DFT results

At the CCSD(T)//ωB97X-D3(BJ) level, the EI fragmentation Mo(CO)(NH3) + e⁻ → [NH3]⁺ + Mo(CO) + 2e⁻ (gas phase) (remark: not checked against measurements) shows a thermochemical threshold energy at 0 K of 11.32 eV.
At the r2SCAN+rVV10 level, isobutane adsorbed on bare Cu(111) (coverage 1.14 per nm², intact) shows a shortest bond from adsorbate H to surface Cu of 1.94 Å and a largest change in C-H bond length on adsorption of 0.023 Å.
According to rev-vdW-DF2//r2SCAN+rVV10, the reaction [C5H14NSi]* + Mo(NtBu)2(NMe2)2 → NMe2* + [C5H14NSi]Mo(NtBu)2(NMe2)* (Mo(NtBu)2(NMe2)2 = bis(tert-butylimido)bis(dimethylamido)molybdenum) at a full inhibitor layer of (dimethylamino)trimethylsilane (bound by SiMe3(NMe2) → SiC5H14N* + ½ H2; 2.0 per nm²) on clean molybdenum (110) surface (1.54 nm² cell) (remark: not checked against measurements) has a transition-state energy (relative to the separated reactants) of 0.46 eV, an activation barrier (from the adsorbed state) of 1.53 eV and a reaction energy (from the separated reactants to the adsorbed products) of -0.81 eV.
At the B2GP-PLYP-D3(BJ)//ωB97X-D3(BJ) level, the gas-phase dissociative electron attachment e⁻ + TiCpF → TiCp + F⁻ (remark: not checked against measurements; a ground state's spin is unsure) shows a thermochemical threshold energy at 0 K of 3.38 eV.
According to optB88-vdW//r2SCAN+rVV10, the reaction RuCpEt(CO)2 → Ru(C5H5)Et(CO)* + CO (RuCpEt(CO)2 = dicarbonyl(cyclopentadienyl)(ethyl)ruthenium) on methylated amorphous SiO2 with 2.8 Si-CH3/nm² and 1.4 OH/nm² (model of SiOCH) (1.45 nm² cell) (remark: not checked against measurements; one patch of a glass that a learned potential made; the slab may have a lower form) has a reaction energy (from the separated reactants to the adsorbed products) of 1.04 eV, a reaction energy (from the separated reactants to the separated products) of 1.35 eV and a desorption energy of the gaseous product of 0.31 eV.
According to PBE0-D3(BJ)/SMD//B3LYP-D4, Al-O bond breaking by HF2⁻(aq) in Al2O3 modeled as an AlF2(H2O)-OAl(OH)2(H2O) cluster (3 further explicit waters, etchant at 1 mol/L, a path on which the metal first binds the new group) (remark: this method missed its lab check; includes the metal's uptake of water; the metal may hold too few waters; forms with a further bridge, which can be much lower, were left out) has a Gibbs energy of the product complex relative to the separated reactants (25 °C) of -48.6 kJ/mol.
At the HSE06 on r2SCAN+rVV10 geometries level, an isolated slab with 6 metal-atom layers built from bulk ferroelectric Pca21 ZrO2 in the (010) orientation (polar axis c, with 3 H2O taken up on each face per 27 Å² cell) (remark: the same calculation in r2SCAN+rVV10 missed its lab check) shows a surface energy (mean of both faces, relative to the crystal and free H2O at 0 K) of -0.33 J/m2 and an energy change from the bare film (per H2O taken up, negative if favorable) of -1.158 eV.
At the ωB97M-V//ωB97X-D3(BJ) level, the CF3⁺ + FCO dissociation channel of isolated CF3COF⁺ (parent molecule: trifluoroacetyl fluoride) (remark: not checked against measurements) shows a dissociation energy at 0 K of 0.62 eV.
At the LAK ΔSCF on r2SCAN geometries level, an O atom (of a hydroxyl; neighbours Ga at 1.86 Å (which has 4 O), In at 2.14 Å (5 O); H at 1.038 Å; 1.04 Å from the defect) at interstitial H (charge +1; as a hydroxyl; nearest metals Ga at 2.4 Å, In at 2.7 Å, Ga at 2.8 Å, In at 2.9 Å and In at 3.1 Å) in indium gallium oxide (amorphous, 1 In per 1 Ga) (remark: a learned potential made the glass; includes a lasting rearrangement of the glass; without the cell's charged background, about 0.2 eV higher per unit of positive charge) shows a core-level O 1s binding-energy shift (relative to its element's mean in the defect-free film) of 1.17 eV.
According to DFT-r2SCAN, an O atom (bonded to 1 In, 1 Ga and 1 Zn at 1.81 to 2.14 Å) in reduced-density amorphous InGaZnO4 (ρ = 5.24 g cm⁻³) (defect-free, quenched sample 7) (remark: such values missed their lab check; a learned potential made the glass) has a quadrupole coupling C_Q of ¹⁷O of 3.55 MHz and a field-gradient asymmetry η of 0.62.
At the ωB97M-V/SMD//B3LYP-D4 level, the aqueous cleavage of the Si-O bond of Si((CH2)3NH2)(OH)2-OSiH3 (a cluster model of a low-k film or a silane's monolayer) by HF (3 further explicit waters, etchant at 1 mol/L, associative path) (remark: this method missed its lab check) shows a gas-phase electronic part of the Gibbs energy barrier at 25 °C of 34.4 kJ/mol, a continuum solvation part of the Gibbs energy barrier at 25 °C of 13.6 kJ/mol, a zero-point part of the Gibbs energy barrier at 25 °C of -0.6 kJ/mol, a thermal enthalpy part of the Gibbs energy barrier at 25 °C of -2.6 kJ/mol and an entropic (-TΔS) part of the Gibbs energy barrier at 25 °C of 8.9 kJ/mol.
According to DFT-PBEsol, the band of the rock of CH3 bonded to O (2 modes per cell) at the reacting site after the step N-H* + Hf(MeCp)2Me(OMe) → N-Hf(MeCp)2(OMe)* + CH4 on β-Si3N4(0001) with 6.0 NH2 and 6.0 NH per nm² (1.5 nm² cell) (remark: such values missed their lab check in r2SCAN+rVV10; the product may have lower forms) has a harmonic wavenumber (intensity-weighted mean) of 1127 cm-1.
At the optB88-vdW//rev-vdW-DF2 level, the reaction cyclo[CCCH2CH2CCH(O)CH2CH2]* → cyclo[CCCH2CH2CH(O)CCHCH2]* + H* on Ir(211) (remark: the same calculation in rev-vdW-DF2 missed its lab check) shows an activation barrier from the adsorbed reactant of 0.55 eV.
According to DFT-PBEsol, vacancy-assisted diffusion of substitutional Si on Al sites in alpha-Al2O3 (path: the lowest for long-range travel within one plane, charge -2) (remark: not checked against measurements) has a migration barrier of 2.28 eV, a migration volume (positive if pressure raises the barrier) of 4.4 Å³, a slope of the migration barrier with tensile biaxial strain in the (001) plane of -58 meV/%, a slope of the migration barrier with tensile strain under uniaxial stress along [100] (minimum over orientations) of -87 meV/% and a slope of the migration barrier with tensile strain under uniaxial stress along [100] (maximum over orientations) of 42 meV/%.
According to DFT (LDA), polar orthorhombic (Pca21) Hf0.5Zr0.5O2 with Ga on 12.5% of the cation sites and Nb on 12.5% of the cation sites (stress-free, one quasi-random Hf12Zr12Ga4Nb4O64 cell, lowest unconstrained path found for polarization reversal in 32 formula units) (remark: not checked against measurements; the saddle is unconfirmed) has a switching barrier of 9.5 meV per formula unit.
At the r2SCAN+rVV10 level, wurtzite AlN co-doped with Li (8.33% of cation sites) and P (8.33% of cation sites) (stress-free, one quasi-random Al40Li4P4N48 cell) shows a mean Born effective charge of N (perpendicular to c) of -2.51 e and a mean Born effective charge of N (along c) of -2.65 e.